Formula; System; Functional; E_form [eV atom⁻¹]
ZrSn₂Se₃S₃; ultrathin sheet; r²SCAN; -0.82